Calculated properties

DFT (PBEsol) predicts that the (100) surface of PtNiSi2 [Pmn21] (3.5 Å film) has a surface energy σ of 1.7 J/m^2.
non-SCC DFTB (tight binding) gives an α-quartz SiO₂(0001) slab (5.5 Å film) a surface energy σ of 1.6 J/m^2. In experiments on SiO2 (quartz, P3121), the mean surface energy is 0.78 J/m² (powder).
DFT (PBEsol) predicts that the (001) surface of perovskite BaZrS3 [Pnma] (13.9 Å film) has a surface energy σ of 0.6 J/m^2.
DFT (LDA) gives the (100) surface of WP2 [C2/m] (14.9 Å film) (remark: doubtful: it includes the strain energy of another functional's geometry) a surface energy σ of 1.9 J/m^2.
PET-OMAD-S (machine-learned potential) predicts that a (100)-oriented surface of rhodium telluride (RhTe₂) [Pnnm] (10.8 Å film) has a surface energy σ of 1.0 J/m^2.
DFT (PBEsol) predicts that a rutile TiO₂(110) slab [P4₂/mnm] (13.1 Å film) (remark: doubtful: it includes the strain energy of another functional's geometry) has a surface energy σ of 0.6 J/m^2. As measured, TiO2 (rutile, P42/mnm) has a mean surface energy of 2.2 J/m² (surface enthalpy).
DFT (PBEsol) predicts that a (10-10)-oriented surface of magnesium tin sulfide (Mg₂SnS₃) [P-3m1] (13.1 Å film) has a surface energy σ of 0.8 J/m^2.
DFT (PBE) gives a MoSi2-type FeAl₂(110) slab (10.5 Å film) (remark: doubtful: it includes the strain energy of another functional's geometry) a surface energy σ of 1.9 J/m^2.
PW91 gives a gamma-TiCu(100) slab [P4/nmm] (7.8 Å film) a surface energy σ of 2.3 J/m^2.
SCAN predicts that a B2 ScRh(110) slab (13.5 Å film) (remark: doubtful: it includes the strain energy of another functional's geometry) has a surface energy σ of 1.8 J/m^2.
DFT (PBE) gives a (11-20)-oriented surface of indium aluminum nitride (InAlN₂) [P3m1] (10.0 Å film) a surface energy σ of 1.3 J/m^2.
DFT (LDA) predicts that a rutile HfO₂(001) slab [P4₂/mnm] (11.2 Å film) (remark: doubtful: it includes the strain energy of another functional's geometry) has a surface energy σ of 2.3 J/m^2.